[DFT (LDA)] Al4PAs2Sb [P-42m], +1.2% uniaxial strain along [110]: computed min. direct gap = 0.506 eV
[DFT (LDA)] K2Tl2Se3S [Fmm2]: computed band gap = 0.96 eV
[DFT-r2SCAN] trigonal intermetallic CaLa [#164]: DOS near E_F (about ±0.2 eV) = 1.385 states/eV per atom, avg. Fermi velocity v_F = 2.566 10⁵ m/s, direction-averaged Drude plasma frequency = 3.185 eV, basal-plane Drude plasma energy ħω_p = 3.218 eV, Drude plasma energy ħω_p along the c axis = 3.117 eV, directionally averaged resistivity–mean free path product = 16.65 10⁻¹⁶ Ω m²
[rVV10] SnWS2Te2 [P-6m2]: lowest zone-center optical phonon frequency (negative if imaginary) = -48.19 cm⁻¹
[DFT-r2SCAN] cubic intermetallic MgZrPdAg [#216]: DOS near E_F (about ±0.2 eV) = 0.735 states/eV per atom, avg. Fermi velocity v_F = 4.272 10⁵ m/s, direction-averaged Drude plasma frequency = 4.637 eV, directionally averaged resistivity–mean free path product = 11.23 10⁻¹⁶ Ω m²
[DFT-HSE06] cubic AgInC4N4 [#215], external pressure of 3 GPa: computed min. direct gap = 5.661 eV
[DFT-PBEsol] rhombohedral Ga5N2P2As [#160] (remark: without LO-TO splitting): highest Γ-point phonon frequency = 612 cm⁻¹
[DFT-r2SCAN] orthorhombic ordered NbAs0.5P0.5 [#26]: formation energy from the elements = -0.84 eV atom⁻¹
[DFT-PBEsol] trigonal VNb3C2N2 [#156]: average volume per atom = 10.4 A^3/atom
[DFT-r2SCAN] monoclinic SrCaAl2Si2O8F2 [#5]: lowest zone-center optical phonon frequency (negative if imaginary) = 71.77 cm⁻¹, orientationally averaged electronic relative permittivity ε_r,∞ = 2.787, isotropically averaged refractive index n(λ → ∞) = 1.669
[DFT-PBEsol] YHf2N3 [P-3m1]: elastic stiffness c33 = 437.3 GPa, elastic stiffness c44 = 188.8 GPa, direction-averaged Drude plasma frequency = 6.848 eV, basal-plane Drude plasma energy ħω_p = 6.904 eV, Drude plasma energy ħω_p along the c axis = 6.736 eV, directionally averaged resistivity–mean free path product = 10.12 10⁻¹⁶ Ω m²
[PBEsol+DMFT] cubic intermetallic TiRuCoGa [#216]: long-time d-shell moment in the paramagnet (maximum over sites) = 0.064 Bohr magnetons, largest instantaneous d-shell magnetic moment = 1.538 Bohr magnetons, quasiparticle mass renormalization = 1.303
[EAM (force field)] tetragonal intermetallic TiAu4 [#87], +2.4% equibiaxial strain in (110): lowest zone-center optical phonon frequency (negative if imaginary) = 68.84 cm⁻¹
[MACE-MPA-0 (machine-learned potential)] trigonal rubidium scandium zinc bromide RbScZnBr6 [#149]: compression modulus = 13 GPa
[DFT-r2SCAN] tetragonal VGeAs [#107], at the lattice parameters of NbGeAs: avg. NN distance r_NN = 2.649 Å, average distance from the V site to its 10 nearest neighbors = 2.783 Å
[r²SCAN+D3(BJ)] tetragonal intermetallic HfZr2Cu [#123]: average volume per atom = 19.6 A^3/atom
[PBEsol+D3] CdHgSe2 [Cm] (remark: doubtful: this method may have relaxed the cell to another structure than the given one; without LO-TO splitting): highest Γ-point phonon frequency = 206 cm⁻¹
[rVV10] monoclinic Zr3S4Se2 [#12], at the lattice parameters of Sn3S4Se2: computed min. direct gap = 0.614 eV
[PET-OMat-S (machine-learned potential)] rhombohedral intermetallic Ba2Ni2In [#166], external pressure of 4 GPa: average volume per atom = 28.4 A^3/atom
[SevenNet-l3i5 (machine-learned potential)] hexagonal hafnium zirconium vanadium nitride Hf2Zr3VN6 [#189]: average volume per atom = 11.6 A^3/atom
[PBEsol+D3] AlNH2 [Cm]: average volume per atom = 9.3 A^3/atom
[DFT-PBEsol] trigonal GaAl5P5Sb [#156]: elastic stiffness c33 = 154.4 GPa, elastic stiffness c44 = 35.93 GPa, isotropic Poisson ratio (VRH) = 0.282, theoretical Vickers hardness (H_v, empirical model) = 5.965 GPa, longitudinal sound speed in the polycrystalline material = 6.503 km s⁻¹, speed of sound (shear waves, polycrystal) = 3.584 km s⁻¹
[HSE03+SOC] orthorhombic Al3BP3As [#25]: average volume per atom = 18.7 A^3/atom
[HSE06+D3(BJ)] Ge4SF6 [R3]: compression modulus = 12 GPa